First-principles data

1. monoclinic Sc₅S₆ in C2/m, monoclinic, (010) surface, 16.3 Å film: r2SCAN meta-GGA surface energy 1.5 J m⁻²
2. monoclinic NbInO₄ in C2/m, monoclinic, (001) surface, 13.3 Å film: HSE06 hybrid DFT ionisation energy 9.3 eV
3. rhombohedral Zr₂Al₄C₅ in R3̄m, rhombohedral, P_C (next to 5 Al), 20% P: r2SCAN meta-GGA density of states within about 0.4 eV of the Fermi energy 0.127 states/eV per atom
4. IrRhZn4Si2 in P-6m2, (11-20) surface, 10.1 Å film: DFT-LDA (remark: doubtful: the cell's symmetry or starting geometry may have kept it from a lower structure) E_vac − EF 4.8 eV
5. tetragonal Rh₃MnHf₄ in P4/mmm, tetragonal, (110) surface, 6.8 Å film: r2SCAN meta-GGA (remark: doubtful) surface energy 1.8 J m⁻²
6. tetragonal Hf₃Si in I4̄, tetragonal, (110) surface, 7.6 Å film: r²SCAN+D3(BJ)-ATM computed VBM–CBM gap 0.0 eV
7. monoclinic Ru₂YCP in C2/c, monoclinic, Ca_Y, 1 in 6: r2SCAN meta-GGA lattice parameter along the a axis 3.784 Å, cell parameter along the b axis 10.96 Å, lattice parameter c 7.031 Å, average distance from the dopant site to its 4 nearest neighbors 2.651 Å, relative change in volume per atom 0.090 %
8. HfZr2TiN4 in P4mm: DFT (PBEsol) lowest zone-center optical phonon frequency (negative if imaginary) 120.4 cm^-1